Calculated properties

* prereaction complex for gas-phase formation of BCl2NHC(CH3)3 and HCl from BCl3 and (CH3)3CNH2 by protonolysis, singlet: PBE0-D3(BJ)//ωB97X-D3(BJ) (remark: not checked against measurements) enthalpy change from the free reactants at 298 K -114.8 kJ/mol
* ReCl5···(CH3)2NNH2 reactant complex on the gas-phase protonolysis pathway to Re(CH3N(CH3)NH)Cl4 + HCl, triplet: r²SCAN-D4//ωB97X-D3(BJ) (remark: not checked against measurements; strong spin-orbit coupling is left out) enthalpy change from the free reactants at 298 K -116.5 kJ/mol
* the product complex of the gas-phase abstraction Ni(tmeda)Cl2 + F → Ni(CH3N(CH2)CH2CH2N(CH3)CH3)Cl2 + HF, doublet; tmeda: tetramethylethylenediamine: PW6B95-D3(BJ)//ωB97X-D3(BJ) (remark: not checked against measurements; spin-contaminated) enthalpy change from the free reactants at 298 K -270.7 kJ/mol
* an intermediate of the gas-phase ligand exchange WOF4 + BCl3 → WOClF3 + BCl2F, singlet, with both the old and the new bonds: PBE0-D3(BJ)//ωB97X-D3(BJ) (remark: not checked against measurements) enthalpy change from the free reactants at 298 K 6.8 kJ/mol
* prereaction complex for gas-phase formation of Ta(OH)2Cl3 and HCl from Ta(OH)Cl4 and H2O by protonolysis, singlet: PW6B95-D3(BJ)//ωB97X-D3(BJ) (remark: not checked against measurements) enthalpy change from the free reactants at 298 K -72.3 kJ/mol
* reactant complex of the gas-phase protolysis TaH2Cp2F + HF → TaHCp2F2 + H2, singlet: r²SCAN-D4//ωB97X-D3(BJ) (remark: not checked against measurements) enthalpy change from the free reactants at 298 K -54.6 kJ/mol
* product complex of the gas-phase protolysis YCp3 + HI → YCp2I + CpH, singlet: r²SCAN-D4//ωB97X-D3(BJ) (remark: not checked against measurements) enthalpy change from the free reactants at 298 K -107.0 kJ/mol
* reactant complex of the gas-phase abstraction Al(CH3CH(CH3)O)(CH3)2 + NH2 → Al(CH3CH(CH2)O)(CH3)2 + NH3, doublet: PW6B95-D3(BJ)//ωB97X-D3(BJ) (remark: not checked against measurements) enthalpy change from the free reactants at 298 K -124.6 kJ/mol
* an intermediate of the gas-phase protolysis SiBr(NH2)3 + NH3 → Si(NH2)4 + HBr, singlet, whose only reacting bonds are the old H-N and the new Si-N: PW6B95-D3(BJ)//ωB97X-D3(BJ) (remark: not checked against measurements) enthalpy change from the free reactants at 298 K -11.2 kJ/mol
* product complex formed when Zr(N(CH3)2)4 is silylated by Si2H6 in the gas phase to Zr(N(CH3)2)3(SiH3) and SiH3N(CH3)2, singlet: PBE0-D3(BJ)//ωB97X-D3(BJ) (remark: not checked against measurements) enthalpy change from the free reactants at 298 K -5.7 kJ/mol
* intermediate of the gas-phase ligand exchange Sc(Me-amd)Cp2 + AlH3 → ScHCp2 + AlH2(Me-amd), singlet, with both the old and the new bonds; Me-amd: N,N'-dimethylacetamidinate: r²SCAN-D4//ωB97X-D3(BJ) (remark: not checked against measurements) enthalpy change from the free reactants at 298 K -157.6 kJ/mol
* product complex of the gas-phase abstraction Mo((CH3)3CN)2Cl2 + CH3 → Mo((CH3)3CN)2Cl + CH3Cl, doublet: PBE0-D3(BJ)//ωB97X-D3(BJ) (remark: not checked against measurements) enthalpy change from the free reactants at 298 K 17.0 kJ/mol
* reactant complex of the gas-phase abstraction Rh(MeCp)(chd) + O → Rh(cyclo[CH2CHCHCHCHCH])(MeCp) + OH, triplet; chd: 1,3-cyclohexadiene: PBE0-D3(BJ)//ωB97X-D3(BJ) (remark: not checked against measurements) enthalpy change from the free reactants at 298 K -178.7 kJ/mol
* prereaction complex for the ligand exchange Mo(CH3)Cl3(g) + Al(CH3)3(g) → Mo(CH3)2Cl2(g) + Al(CH3)2Cl(g), triplet: PW6B95-D3(BJ)//ωB97X-D3(BJ) (remark: not checked against measurements) enthalpy change from the free reactants at 298 K -36.8 kJ/mol
* intermediate of the gas-phase oxidative addition MoHCp(CO)2 + CH4 → MoH2(CH3)Cp(CO)2, singlet, with both the old and the new bonds, off the path: PBE0-D3(BJ)//ωB97X-D3(BJ) (remark: not checked against measurements) enthalpy change from the free reactants at 298 K -44.9 kJ/mol
* post-reactive complex for TaF5 + GeH4 → TaHF4 + GeH3F (ligand exchange, gas phase), singlet: ωB97M-V//ωB97X-D3(BJ) (remark: not checked against measurements) enthalpy change from the free reactants at 298 K 64.5 kJ/mol